{"compound": "Rb3SiF7", "space_group": "P4/mbm", "system": "electrons", "method": "HSE06 + SOC", "highest power factor over relaxation time (300 K) [×10¹⁰ W/(m K² s)]": 3.0, "highest power factor over relaxation time (600 K) [×10¹⁰ W/(m K² s)]": 8.5, "highest power factor over relaxation time (900 K) [×10¹⁰ W/(m K² s)]": 15}
{"compound": "triclinic SrCu(SO4)2", "space_group": "P-1, #2", "method": "r²SCAN", "rms displacement along one axis at 0 K (Sr) [Å]": 0.047, "rms displacement along one axis at 0 K (Cu) [Å]": 0.044, "rms displacement along one axis at 0 K (S) [Å]": 0.042, "rms displacement along one axis at 0 K (O) [Å]": 0.062}
{"compound": "orthorhombic AgInSeS", "space_group": "I212121, #24", "method": "r2SCAN+rVV10", "formation energy [eV per atom]": -0.53}
{"compound": "orthorhombic Y3FeO6", "space_group": "Cmc21, #36", "method": "r2SCAN+U and HSE06", "strongest infrared line [cm-1]": 319, "strongest infrared line's intensity [km/mol]": 1250, "total infrared intensity [km/mol]": 7926, "highest polar longitudinal frequency [cm-1]": 694}
{"compound": "trigonal RbGeIO6", "space_group": "P312, #149", "method": "r²SCAN", "powder d [pm/V]": 0.78, "largest d with pump and harmonic polarised alike [pm/V]": 1.14, "Miller ratio [pm/V]": 0.120}
{"compound": "paraelectric hexagonal YGaO3", "system": "free carriers (electrons)", "method": "HSE06 + SOC", "highest power factor over relaxation time (300 K) [×10¹⁰ W/(m K² s)]": 2.4, "highest power factor over relaxation time (600 K) [×10¹⁰ W/(m K² s)]": 7.0, "highest power factor over relaxation time (900 K) [×10¹⁰ W/(m K² s)]": 13}
{"compound": "Ag2AuPS4", "space_group": "Fmm2", "system": "electrons", "method": "HSE06 + SOC", "Seebeck coefficient at 300 K (doping 1e+18 per cm³) [μV/K]": -341, "Seebeck coefficient at 300 K (doping 1e+19 per cm³) [μV/K]": -158, "Seebeck coefficient at 300 K (doping 1e+20 per cm³) [μV/K]": -56, "Seebeck coefficient at 300 K (doping 1e+21 per cm³) [μV/K]": -40}
{"compound": "cubic C14H24Cl12MnN8Nb6", "space_group": "Fm-3m, #225", "method": "r2SCAN+rVV10", "rms displacement along one axis at 298 K (Mn) [Å]": 0.105, "rms displacement along one axis at 298 K (Nb) [Å]": 0.104, "rms displacement along one axis at 298 K (C) [Å]": 0.162, "rms displacement along one axis at 298 K (N) [Å]": 0.182, "rms displacement along one axis at 298 K (H) [Å]": 0.246, "rms displacement along one axis at 298 K (Cl) [Å]": 0.132}
{"compound": "hexagonal Hf2N2Se", "space_group": "P63/mmc, #194", "system": "free carriers (electrons)", "method": "HSE06 + SOC", "Seebeck coefficient at 600 K (doping 1e+18 per cm³) [μV/K]": -535, "Seebeck coefficient at 600 K (doping 1e+19 per cm³) [μV/K]": -339, "Seebeck coefficient at 600 K (doping 1e+20 per cm³) [μV/K]": -155, "Seebeck coefficient at 600 K (doping 1e+21 per cm³) [μV/K]": -44}
{"compound": "trigonal Mg2ZnO3", "space_group": "P-3m1, #164", "system": "at 300 K", "method": "r²SCAN", "lattice thermal conductivity [W/(m K)]": 13, "isotopically pure lattice thermal conductivity [W/(m K)]": 13, "lattice thermal conductivity in 100 nm grains [W/(m K)]": 8.8, "lattice thermal diffusivity [mm²/s]": 3.7, "isochoric heat capacity [MJ/(m³ K)]": 3.41, "heat capacity weighted anharmonic linewidth percent of frequency": 1.9}
{"compound": "monoclinic Ni4GeSi3", "space_group": "P21/m, #11", "method": "r²SCAN", "percent change of axes for 1 percent of volume (a)": 0.28, "percent change of axes for 1 percent of volume (b)": 0.27, "percent change of axes for 1 percent of volume (c)": 0.44}
{"compound": "hexagonal AlRhO3", "space_group": "P63/mmc, #194", "system": "holes", "method": "HSE06 + SOC", "remark": "The holes are so heavy that they may hop rather than move in bands, which the calculation assumes", "Seebeck coefficient at 300 K (doping 1e+18 per cm³) [μV/K]": 841, "Seebeck coefficient at 300 K (doping 1e+19 per cm³) [μV/K]": 642, "Seebeck coefficient at 300 K (doping 1e+20 per cm³) [μV/K]": 445, "Seebeck coefficient at 300 K (doping 1e+21 per cm³) [μV/K]": 251}